Relaxed structures from a DFT study of SiH2CH3 adsorbed on Si-terminated C54-TiSi2(111) precovered with 1.7 C6H6 per nm²

They can include metastable forms and reference structures, such as a clean host or a free molecule. Learned potentials proposed many of the starting structures, and made any amorphous part.

A slab (C19H23Si65Ti32), relaxed in rev-vdW-DF2 with the first 40 atoms held:
139
Lattice="13.9682 0 0 -5.9337 13.0041 0 0 0 25" pbc="T T F"
Si 10.981 0.555 6
Si 1.509 2.181 6
Si 6.006 3.806 6
Si 10.502 5.432 6
Si 1.03 7.057 6
Si 5.526 8.683 6
Si -3.946 10.308 6
Si 0.551 11.934 6
Si 8.08 1.548 6.934
Si -1.392 3.174 6.934
Si 3.104 4.799 6.934
Si 7.601 6.425 6.934
Si -1.871 8.05 6.934
Si 2.625 9.676 6.934
Si 7.122 11.301 6.934
Si -2.35 12.927 6.934
Ti 13.449 0.798 7.256
Ti 3.977 2.423 7.256
Ti 8.473 4.049 7.256
Ti -0.999 5.674 7.256
Ti 3.498 7.3 7.256
Ti 7.994 8.925 7.256
Ti -1.478 10.551 7.256
Ti 3.019 12.176 7.256
Ti 6.051 0.165 8.19
Ti 10.548 1.791 8.19
Ti 1.076 3.416 8.19
Ti 5.572 5.042 8.19
Ti 10.068 6.667 8.19
Ti 0.597 8.293 8.19
Ti 5.093 9.918 8.19
Ti -4.379 11.544 8.19
Si 1.948 1.04 8.512
Si 6.445 2.666 8.512
Si 10.941 4.291 8.512
Si 1.469 5.917 8.512
Si 5.965 7.542 8.512
Si -3.506 9.168 8.512
Si 0.99 10.793 8.512
Si 5.486 12.419 8.512
Si 3.528 3.71 9.45
Si 8.504 0.476 9.453
Si 13.005 2.082 9.457
Si 8.023 5.338 9.45
Si -1.448 6.956 9.454
Si 3.05 8.581 9.46
Si 7.55 10.215 9.451
Si -1.925 11.836 9.456
Si 4.339 1.3 9.73
Si 8.832 2.933 9.74
Si -0.642 4.548 9.734
Si 3.862 6.169 9.732
Si 8.356 7.799 9.73
Si -1.131 9.422 9.729
Si 7.874 12.675 9.734
Si 3.358 11.075 9.758
Si 10.902 0.66 10.521
Si 1.447 2.295 10.534
Si 5.937 3.913 10.538
Si 10.427 5.543 10.538
Si 0.96 7.163 10.542
Si 5.503 8.788 10.511
Si -4.022 10.418 10.542
Si 0.507 12.055 10.512
Ti 11.312 3.157 11.14
Ti 1.841 4.782 11.132
Ti 6.335 6.406 11.128
Ti -3.138 8.03 11.13
Ti 1.345 9.651 11.119
Ti 5.867 11.28 11.141
Ti -3.624 12.912 11.13
Ti 6.815 1.528 11.155
Ti 13.408 0.949 11.888
Ti 3.886 2.576 11.881
Ti 8.375 4.213 11.898
Ti -1.09 5.822 11.893
Ti 3.418 7.421 11.889
Ti 7.916 9.08 11.878
Ti -1.573 10.69 11.894
Ti 2.941 12.34 12.015
Si 4.66 0.244 12.259
Si 9.174 1.892 12.283
Si -0.281 3.488 12.254
Si 4.199 5.098 12.274
Si 8.703 6.739 12.269
Si -0.772 8.357 12.263
Si 3.698 9.936 12.31
Si 8.221 11.612 12.284
Si 0.562 11.852 12.849
Si 11.111 0.606 12.853
Si 1.601 2.121 12.9
Si 6.082 3.722 12.896
Si 10.583 5.364 12.9
Si 1.12 6.99 12.903
Si 5.626 8.551 12.862
Si -3.863 10.219 12.899
H 2.954 12.389 14.086
Si 3.461 10.957 14.415
H 5.859 11.456 14.963
H 11.529 3.247 15.25
H 2.333 10.346 15.188
H 2.619 0.014 15.306
H 4.211 1.924 15.254
H -0.742 5.066 15.269
H 6.338 6.446 15.447
H 7.992 8.304 15.354
C 4.978 11.104 15.52
C 4.554 0.938 15.578
C 12.541 3.045 15.612
C -0.473 4.065 15.616
C -2.276 12.87 15.612
C 7.381 6.264 15.72
C 8.31 7.305 15.662
C 5.889 0.745 15.938
H 6.595 1.578 15.892
H -3.591 7.878 15.928
H 5.213 10.116 15.945
H 12.142 0.965 16.037
C 12.887 1.763 16.045
C 0.83 3.801 16.045
H 1.58 4.596 16.033
C 9.648 7.067 15.988
H -2.537 10.767 16.027
C -1.838 11.606 16.011
C 7.789 4.986 16.108
H 7.06 4.173 16.154
C 0.392 12.484 16.337
C 9.124 4.747 16.437
C 10.055 5.788 16.375
C -0.503 11.412 16.373
H 4.783 11.796 16.355
C 0.219 1.5 16.48
C 1.176 2.519 16.477
H 11.098 5.601 16.636
H 1.435 12.332 16.62
H 9.443 3.749 16.743
H -0.156 10.421 16.674
H 0.49 0.498 16.82
H 2.192 2.311 16.818

A slab (C19H23Si65Ti32), relaxed in rev-vdW-DF2 with the first 40 atoms held:
139
Lattice="13.9682 0 0 -5.9337 13.0041 0 0 0 25" pbc="T T F"
Si 10.981 0.555 6
Si 1.509 2.181 6
Si 6.006 3.806 6
Si 10.502 5.432 6
Si 1.03 7.057 6
Si 5.526 8.683 6
Si -3.946 10.308 6
Si 0.551 11.934 6
Si 8.08 1.548 6.934
Si -1.392 3.174 6.934
Si 3.104 4.799 6.934
Si 7.601 6.425 6.934
Si -1.871 8.05 6.934
Si 2.625 9.676 6.934
Si 7.122 11.301 6.934
Si -2.35 12.927 6.934
Ti 13.449 0.798 7.256
Ti 3.977 2.423 7.256
Ti 8.473 4.049 7.256
Ti -0.999 5.674 7.256
Ti 3.498 7.3 7.256
Ti 7.994 8.925 7.256
Ti -1.478 10.551 7.256
Ti 3.019 12.176 7.256
Ti 6.051 0.165 8.19
Ti 10.548 1.791 8.19
Ti 1.076 3.416 8.19
Ti 5.572 5.042 8.19
Ti 10.068 6.667 8.19
Ti 0.597 8.293 8.19
Ti 5.093 9.918 8.19
Ti -4.379 11.544 8.19
Si 1.948 1.04 8.512
Si 6.445 2.666 8.512
Si 10.941 4.291 8.512
Si 1.469 5.917 8.512
Si 5.965 7.542 8.512
Si -3.506 9.168 8.512
Si 0.99 10.793 8.512
Si 5.486 12.419 8.512
Si 3.042 8.579 9.446
Si 7.534 10.223 9.449
Si 8.505 0.453 9.456
Si 13.004 2.082 9.453
Si 3.528 3.703 9.458
Si 8.031 5.332 9.453
Si -1.447 6.956 9.456
Si -1.919 11.83 9.458
Si 4.338 1.292 9.74
Si 8.835 2.914 9.734
Si -0.635 4.546 9.742
Si 3.857 6.171 9.725
Si 8.343 7.805 9.746
Si -1.116 9.416 9.727
Si 3.378 11.045 9.721
Si 7.879 12.678 9.737
Si 10.914 0.668 10.541
Si 1.442 2.291 10.539
Si 5.94 3.903 10.541
Si 10.451 5.539 10.547
Si 0.946 7.164 10.547
Si -4.037 10.41 10.528
Si 0.491 12.041 10.537
Si 5.488 8.807 10.616
Ti 6.821 1.524 11.14
Ti 11.312 3.147 11.14
Ti 1.838 4.779 11.136
Ti 6.332 6.393 11.123
Ti -3.138 8.037 11.137
Ti 1.368 9.653 11.128
Ti 5.855 11.291 11.122
Ti -3.611 12.903 11.136
Ti 13.362 0.949 11.893
Ti 3.895 2.545 11.907
Ti 8.392 4.169 11.893
Ti -1.086 5.811 11.907
Ti 3.382 7.407 11.887
Ti -1.528 10.686 11.88
Ti 2.964 12.281 11.904
Ti 7.91 9.047 11.984
Si 4.216 5.072 12.239
Si 8.719 6.685 12.205
Si 3.834 9.917 12.224
Si 4.704 0.216 12.279
Si 9.197 1.821 12.256
Si -0.286 3.476 12.282
Si -0.756 8.344 12.261
Si 8.222 11.62 12.273
Si 11.082 0.463 12.906
Si 1.594 2.078 12.891
Si 6.094 3.713 12.91
Si 10.588 5.306 12.91
Si 1.111 6.955 12.918
Si -3.811 10.307 12.864
Si 0.658 11.829 12.89
Si 5.512 8.237 13.012
H 8.354 8.975 13.886
Si 7.011 8.78 14.676
H 6.297 11.123 15.093
H 1.98 4.69 15.24
H 8.749 3.354 15.339
H -1.301 9.982 15.336
H 7.023 1.564 15.354
H 3.75 6.433 15.371
H -3.017 8.184 15.427
H 7.394 7.606 15.525
C 8.052 1.331 15.64
C 9.024 2.335 15.623
C 2.966 4.437 15.639
C 3.961 5.415 15.709
C -1.983 7.966 15.709
C -1.019 8.975 15.652
C 6.726 10.32 15.711
C 10.348 2.032 15.95
H 11.112 2.812 15.915
H 1.066 9.476 15.924
C 8.4 0.029 15.999
H 2.465 2.366 15.995
C 0.308 8.692 15.986
H 1.706 12.249 16.013
C 3.241 3.132 16.052
H -2.379 5.889 16.145
C -1.624 6.677 16.104
H 7.678 10.677 16.135
C 5.231 5.087 16.189
H 6.011 5.849 16.236
C 10.698 0.725 16.3
C 3.788 12.729 16.331
C -0.299 6.394 16.443
C 0.668 7.401 16.382
H 11.734 0.486 16.549
C 4.511 2.803 16.533
H 6.038 10.1 16.541
C 5.505 3.781 16.602
H 1.703 7.178 16.648
H 4.06 11.709 16.606
H -0.017 5.386 16.755
H 4.725 1.782 16.855
H 6.497 3.525 16.981

A slab (C19H23Si65Ti32), relaxed in rev-vdW-DF2 with the first 40 atoms held:
139
Lattice="13.9682 0 0 -5.9337 13.0041 0 0 0 25" pbc="T T F"
Si 10.981 0.555 6
Si 1.509 2.181 6
Si 6.006 3.806 6
Si 10.502 5.432 6
Si 1.03 7.057 6
Si 5.526 8.683 6
Si -3.946 10.308 6
Si 0.551 11.934 6
Si 8.08 1.548 6.934
Si -1.392 3.174 6.934
Si 3.104 4.799 6.934
Si 7.601 6.425 6.934
Si -1.871 8.05 6.934
Si 2.625 9.676 6.934
Si 7.122 11.301 6.934
Si -2.35 12.927 6.934
Ti 13.449 0.798 7.256
Ti 3.977 2.423 7.256
Ti 8.473 4.049 7.256
Ti -0.999 5.674 7.256
Ti 3.498 7.3 7.256
Ti 7.994 8.925 7.256
Ti -1.478 10.551 7.256
Ti 3.019 12.176 7.256
Ti 6.051 0.165 8.19
Ti 10.548 1.791 8.19
Ti 1.076 3.416 8.19
Ti 5.572 5.042 8.19
Ti 10.068 6.667 8.19
Ti 0.597 8.293 8.19
Ti 5.093 9.918 8.19
Ti -4.379 11.544 8.19
Si 1.948 1.04 8.512
Si 6.445 2.666 8.512
Si 10.941 4.291 8.512
Si 1.469 5.917 8.512
Si 5.965 7.542 8.512
Si -3.506 9.168 8.512
Si 0.99 10.793 8.512
Si 5.486 12.419 8.512
Si 8.023 5.336 9.45
Si 8.503 0.478 9.451
Si 13.007 2.08 9.456
Si 3.529 3.709 9.451
Si -1.447 6.956 9.456
Si 3.051 8.581 9.462
Si 7.546 10.21 9.452
Si -1.925 11.838 9.455
Si 4.34 1.301 9.741
Si 8.832 2.933 9.735
Si -0.641 4.548 9.739
Si 3.864 6.168 9.735
Si 8.356 7.798 9.732
Si -1.133 9.423 9.72
Si 7.874 12.672 9.73
Si 3.36 11.074 9.763
Si 10.902 0.659 10.519
Si 1.451 2.295 10.538
Si 5.934 3.915 10.53
Si 10.429 5.547 10.547
Si 0.966 7.164 10.549
Si 5.499 8.781 10.514
Si -4.028 10.422 10.528
Si 0.508 12.058 10.507
Ti 11.316 3.156 11.137
Ti 1.842 4.78 11.135
Ti 6.339 6.403 11.133
Ti -3.139 8.037 11.126
Ti 1.347 9.654 11.118
Ti 5.863 11.276 11.145
Ti -3.625 12.906 11.129
Ti 6.816 1.531 11.159
Ti 13.406 0.941 11.879
Ti 3.893 2.578 11.898
Ti 8.376 4.211 11.89
Ti -1.089 5.813 11.905
Ti 3.417 7.426 11.89
Ti 7.919 9.072 11.882
Ti -1.576 10.688 11.89
Ti 2.944 12.347 12.013
Si -0.756 8.347 12.222
Si 4.649 0.247 12.283
Si 9.184 1.894 12.269
Si -0.278 3.482 12.262
Si 4.207 5.099 12.27
Si 8.716 6.735 12.281
Si 8.221 11.605 12.285
Si 3.68 9.94 12.356
Si 11.117 0.595 12.849
Si 0.563 11.851 12.834
Si 1.602 2.092 12.896
Si 6.091 3.733 12.893
Si 10.591 5.328 12.914
Si 1.122 6.975 12.915
Si 5.626 8.569 12.868
Si -3.863 10.221 12.887
H 2.957 12.441 14.071
Si 3.431 11.008 14.443
H 5.848 11.419 14.961
H 2.281 10.466 15.239
H 12.74 1.823 15.367
H -1.768 7.726 15.433
H 10.284 2.183 15.535
C 4.95 11.165 15.544
H 2.444 4.837 15.633
H -0.137 9.602 15.562
C 12.352 2.776 15.735
H 4.364 6.412 15.668
C -2.113 8.736 15.666
C -1.2 9.79 15.73
C 10.974 2.977 15.83
C 3.455 4.457 15.8
C 4.534 5.344 15.816
H 9.775 8.159 15.79
C -3.474 8.979 15.863
H 2.828 2.394 15.955
C 3.672 3.088 15.973
H 0.343 3.64 16.006
C 5.832 4.859 15.998
H 6.678 5.551 15.992
C -1.648 11.087 15.996
H -0.931 11.911 16.037
C -0.734 3.798 16.09
H 5.129 10.205 16.053
C -3.922 10.278 16.129
C 4.968 2.603 16.155
C 6.049 3.488 16.166
C -3.007 11.332 16.198
H 5.139 1.531 16.279
H 7.064 3.107 16.299
C 10.479 4.2 16.288
H 8.981 10.47 16.275
H 4.795 11.938 16.313
H 9.4 4.361 16.361
H -3.358 12.347 16.395
C -1.229 5.019 16.552
C 11.361 5.218 16.655
H -0.539 5.817 16.835
H 10.974 6.17 17.024

A slab (C19H23Si65Ti32), relaxed in rev-vdW-DF2 with the first 40 atoms held:
139
Lattice="13.9682 0 0 -5.9337 13.0041 0 0 0 25" pbc="T T F"
Si 10.981 0.555 6
Si 1.509 2.181 6
Si 6.006 3.806 6
Si 10.502 5.432 6
Si 1.03 7.057 6
Si 5.526 8.683 6
Si -3.946 10.308 6
Si 0.551 11.934 6
Si 8.08 1.548 6.934
Si -1.392 3.174 6.934
Si 3.104 4.799 6.934
Si 7.601 6.425 6.934
Si -1.871 8.05 6.934
Si 2.625 9.676 6.934
Si 7.122 11.301 6.934
Si -2.35 12.927 6.934
Ti 13.449 0.798 7.256
Ti 3.977 2.423 7.256
Ti 8.473 4.049 7.256
Ti -0.999 5.674 7.256
Ti 3.498 7.3 7.256
Ti 7.994 8.925 7.256
Ti -1.478 10.551 7.256
Ti 3.019 12.176 7.256
Ti 6.051 0.165 8.19
Ti 10.548 1.791 8.19
Ti 1.076 3.416 8.19
Ti 5.572 5.042 8.19
Ti 10.068 6.667 8.19
Ti 0.597 8.293 8.19
Ti 5.093 9.918 8.19
Ti -4.379 11.544 8.19
Si 1.948 1.04 8.512
Si 6.445 2.666 8.512
Si 10.941 4.291 8.512
Si 1.469 5.917 8.512
Si 5.965 7.542 8.512
Si -3.506 9.168 8.512
Si 0.99 10.793 8.512
Si 5.486 12.419 8.512
Si 3.529 3.71 9.45
Si 8.504 0.477 9.452
Si 13.006 2.082 9.457
Si 8.022 5.338 9.451
Si -1.448 6.956 9.454
Si 3.05 8.581 9.46
Si 7.549 10.215 9.45
Si -1.925 11.836 9.456
Si 4.339 1.301 9.731
Si 8.832 2.934 9.741
Si -0.642 4.548 9.734
Si 3.862 6.169 9.732
Si 8.356 7.799 9.729
Si -1.131 9.422 9.729
Si 7.874 12.675 9.734
Si 3.358 11.075 9.759
Si 10.901 0.66 10.518
Si 1.448 2.296 10.534
Si 5.938 3.913 10.541
Si 10.428 5.542 10.537
Si 0.96 7.163 10.542
Si 5.503 8.788 10.51
Si -4.022 10.418 10.542
Si 0.508 12.055 10.512
Ti 11.312 3.157 11.14
Ti 1.841 4.782 11.132
Ti 6.335 6.407 11.128
Ti -3.138 8.031 11.129
Ti 1.345 9.651 11.12
Ti 5.867 11.281 11.142
Ti -3.624 12.912 11.13
Ti 6.816 1.528 11.155
Ti 13.408 0.949 11.886
Ti 3.886 2.577 11.882
Ti 8.375 4.213 11.9
Ti -1.089 5.822 11.892
Ti 3.418 7.421 11.889
Ti 7.916 9.08 11.878
Ti -1.573 10.69 11.894
Ti 2.941 12.341 12.015
Si 4.66 0.244 12.26
Si 9.173 1.893 12.286
Si -0.281 3.489 12.254
Si 4.199 5.098 12.274
Si 8.705 6.74 12.266
Si -0.772 8.357 12.264
Si 3.697 9.936 12.314
Si 8.22 11.612 12.283
Si 11.111 0.607 12.849
Si 0.564 11.854 12.849
Si 1.599 2.118 12.9
Si 6.083 3.724 12.902
Si 10.585 5.368 12.9
Si 1.119 6.99 12.903
Si 5.626 8.551 12.861
Si -3.862 10.222 12.899
H 2.962 12.393 14.085
Si 3.464 10.961 14.418
H 5.862 11.463 14.964
H 3.998 1.868 15.244
H 11.558 3.336 15.204
H 2.335 10.359 15.196
H -0.593 5.033 15.298
H 8.032 8.406 15.301
H -3.339 12.824 15.38
H 6.452 6.492 15.479
C 4.983 11.106 15.521
C 4.443 0.923 15.566
C 12.541 3.062 15.595
C -0.406 4.013 15.643
C 8.395 7.428 15.627
C -2.28 12.777 15.648
C 7.506 6.355 15.733
H 6.424 1.758 15.792
H -3.523 8.083 15.822
C 5.803 0.863 15.877
C 9.747 7.248 15.925
H 5.221 10.116 15.94
H 11.984 1.012 15.983
C 12.783 1.755 16.023
C -1.71 11.567 16.045
C 0.86 3.655 16.112
H 1.662 4.397 16.139
C 7.97 5.104 16.145
H -2.324 10.666 16.099
H 7.274 4.266 16.228
C 10.211 5.996 16.336
C 0.439 12.656 16.273
C -0.351 11.505 16.358
H 4.788 11.791 16.36
C 0.079 1.397 16.495
C 1.102 2.347 16.539
C 9.32 4.925 16.45
H 1.502 12.607 16.516
H 11.267 5.854 16.573
H 0.099 10.557 16.659
H 0.268 0.374 16.829
H 9.683 3.948 16.777
H 2.088 2.067 16.913
